r2SCAN with semicore states predicts that an In atom (bonded to 5 O at 2.09 to 2.21 Å) in amorphous In-Ga-Zn oxide (In:Ga:Zn = 3:2:1) (defect-free, quenched sample 8) (remark: such values missed their lab check, which had only other elements; a learned potential made the glass) has a C_Q (e²qQ/h) of ¹¹⁵In of -134 MHz. B3LYP-D4/C-PCM predicts that the first transition state of Si-O bond breaking in the wet etching of SiO<sub>2</sub> by aqueous OH⁻ (cluster model SiF<sub>3</sub>-OSi(OH)<sub>3</sub>) (1 further explicit water, etchant at 1 mol/L, associative path; at this point: Si-O forms and H transfer) has a silicon–oxygen separation along the bond to the leaving group of 1.582 Å, an imaginary frequency (absolute value) of 83 cm-1, a Si-O distance (forming bond) of 2.545 Å and a bond angle between the attacking and departing groups of 83 deg.